Sr2ScAuO6 [Fm-3m] was studied in r²SCAN (remark: doubtful), where its reciprocal of the direction-averaged inverse hole effective mass equals 2.320 mₑ.
Within r2SCAN+rVV10, C16H12Se2 [P21/c] is found to have a reciprocal of the direction-averaged inverse hole effective mass of 4.098 mₑ.
Within r²SCAN, RbHg2ScTe4 [I222] (+1.5% shear strain between [010] and [100]) is found to have a reciprocal of the direction-averaged inverse hole effective mass of 1.559 mₑ, an energy relative to the unstrained structure of 0.308 meV atom⁻¹ and a τ_shear of 0.167 GPa.
SrGe5Te6 [C2/m] (on the lattice of SrSn5Te6) was studied in GGA-PBEsol, where its reciprocal of the direction-averaged inverse hole effective mass equals 0.264 mₑ.
Within r2SCAN+D3(BJ), C₆HF₅O [Cc] (-1% uniaxial strain along [100]) (remark: doubtful) is found to have a reciprocal of the direction-averaged inverse hole effective mass of 6.827 mₑ.
Within r²SCAN, Ag2Bi2ZrO4Se2 [I4/mmm] is found to have a reciprocal of the direction-averaged inverse hole effective mass of 0.599 mₑ and a 50th-percentile optical transition energy of 4.454 eV.
Sr₅N₂Se₂ [C2/m] was studied in GGA-PBEsol, where its reciprocal of the direction-averaged inverse hole effective mass equals 1.461 mₑ.
Within GLLB-SC, the sodium lithium zinc telluride NaLiZnTe₂ [P3m1] (-1.5% biaxial strain in the (0001) plane) is found to have a reciprocal of the direction-averaged inverse hole effective mass of 0.454 mₑ.